SiCl4(ads) → SiCl3(ads) + Cl(ads) on Si-terminated NiSi2(111) at an Cl precoverage of 8.7 nm⁻², 1.15 nm² cell | harmonic transition-state theory on optB88-vdW//rev-vdW-DF2 (remark: the same calculation in rev-vdW-DF2 missed its lab check on clean surfaces' barriers; the surface itself rearranges; the barrier may be too high, as the path starts above the reactants' lowest state; the layer rearranges into a higher form than its reference, and a lower one may exist; the barrier may be too low, as DFT didn't follow the whole path; may be too fast, as any rise to the separated fragments isn't counted) | log₁₀ of the forward rate constant kf (s⁻¹) at 200 °C: -18.0 | log₁₀ of the forward rate constant kf (s⁻¹) at 300 °C: -12.6 | log₁₀ of the forward rate constant kf (s⁻¹) at 400 °C: -8.8
reaction Rh(EtCp)(chd)* + O* → Rh(chd)* + cyclo[C(CH2CH3)CH(O)CHCHCH]* on Rh(100), chd: 1,3-cyclohexadiene | harmonic transition-state theory on rev-vdW-DF2 (remark: this method missed its lab check on barriers; the path may rise further; only an estimate, as no saddle converged) | 200 °C forward rate constant per site at unit coverages, log10(k/s⁻¹): 7.1 | 300 °C forward rate constant per site at unit coverages, log10(k/s⁻¹): 8.0 | 400 °C forward rate constant per site at unit coverages, log10(k/s⁻¹): 8.7 | log10 kb (s⁻¹ per site, unit coverages) at 300 °C: -8.0
reaction MoH2Cp2* → MoH2(cyclo[CCHCHCHCH])(Cp)* + H* on Mo(110) precovered with 10.3 CO per nm², 1.75 nm² cell | harmonic transition-state theory on rev-vdW-DF2 (remark: this method missed its lab check on clean surfaces' barriers; an adsorbate's ring lies on the surface, and has nearly left its metal; an adsorbed state may be short-lived; the barrier may be far too high, as the path may not begin at the reactant's lowest pose; may be too fast, as any rise to the separated fragments isn't counted) | log₁₀ of the forward rate constant kf (s⁻¹) at 200 °C: 2.1 | log₁₀ of the forward rate constant kf (s⁻¹) at 300 °C: 4.2 | log₁₀ of the forward rate constant kf (s⁻¹) at 400 °C: 5.6
reaction Ni(CH2CHCH2)2* + H* → Ni(CH2CHCH2)* + CH3CHCH2* on Ni-terminated δ-Ni2Si(100) (axes b < a < c) precovered with 7.6 H per nm², 1.05 nm² cell | harmonic transition-state theory on optB88-vdW//rev-vdW-DF2 (remark: the same calculation in rev-vdW-DF2 missed its lab check on clean surfaces' barriers; the layer rearranges into a higher form than its reference, and a lower one may exist; may be too fast, as any rise to the separated fragments isn't counted) | 200 °C forward rate constant per site at unit coverages, log10(k/s⁻¹): 5.0 | 300 °C forward rate constant per site at unit coverages, log10(k/s⁻¹): 6.3 | 400 °C forward rate constant per site at unit coverages, log10(k/s⁻¹): 7.3